Computed values

Calculations on a neutral Zn atom on Ga's site in clean GaAs(001)-c(4×4)β (1.28 nm² cell) with r²SCAN+rVV10 yield a mean length of the Zn atom's bonds to the host (in the third atomic layer) of 2.46 Å, a mean length of the Zn atom's bonds to the host (in the fifth atomic layer) of 2.44 Å, a mean length of the Zn atom's bonds to the host (in the seventh atomic layer) of 2.44 Å and a mean length of the Zn atom's bonds to the host (in the ninth atomic layer) of 2.42 Å. Calculations on a neutral Zn atom on Ga's site in clean (10-10) face of GaN (1.32 nm² slab cell) with r²SCAN+rVV10 (remark: a carrier lies partly on the slab's underside) yield a mean length of the Zn atom's bonds to the host (in the top atomic layer) of 1.93 Å, a mean length of the Zn atom's bonds to the host (in the second atomic layer) of 1.98 Å, a mean length of the Zn atom's bonds to the host (in the third atomic layer) of 2.03 Å, a mean length of the Zn atom's bonds to the host (in the fourth atomic layer) of 2.01 Å and a mean length of the Zn atom's bonds to the host (in the sixth atomic layer) of 2.01 Å. With r²SCAN+rVV10, we obtain for a neutral Zn atom on In's site in H-covered InP(001)-2×2 (one H on each dimer, 1.39 nm² cell) (remark: a carrier lies partly on the slab's underside) a mean length of the Zn atom's bonds to the host (in the second atomic layer) of 2.44 Å, a mean length of the Zn atom's bonds to the host (in the fourth atomic layer) of 2.36 Å, a mean length of the Zn atom's bonds to the host (in the sixth atomic layer) of 2.39 Å, a mean length of the Zn atom's bonds to the host (in the eighth atomic layer) of 2.38 Å and a mean length of the Zn atom's bonds to the host (in the tenth atomic layer) of 2.39 Å.